| compound | system | theory | remark | peak value of the total electron ionisation cross-section Q_ion [Å²] | energy of the electron-impact ionisation cross-section maximum [eV] |
|---|---|---|---|---|---|
| gaseous PbMe | name: methyllead | binary-encounter-Bethe (BEB) theory on Hartree-Fock orbitals with an ωB97M-V threshold | not checked against measurements; too low, as an outer core shell is left out | 8.28 | 52 |
| gaseous SbCl | name: antimony monochloride | binary-encounter-Bethe (BEB) theory on Hartree-Fock orbitals with an ωB97M-V threshold | not checked against measurements | 8.24 | 56 |
| gaseous SiF2(NHtBu) | name: (tert-butylamido)difluorosilicon | binary-encounter-Bethe (BEB) theory on Hartree-Fock orbitals with an ωB97M-V threshold | not checked against measurements | 16.2 | 85 |
| gaseous AlBr | name: aluminium monobromide | binary-encounter-Bethe (BEB) theory on Hartree-Fock orbitals with an ωB97M-V threshold | not checked against measurements | 7.84 | 52 |